Within DFT (r2SCAN), interstitial N in Sm2TmSi2 (P4/mbm) (remark: in a cell of 20 atoms) is found to have a single-atom nitrogen binding energy in the host of 3.48 eV and a V(host + one N atom) − V(host) of 2.6 Å^3.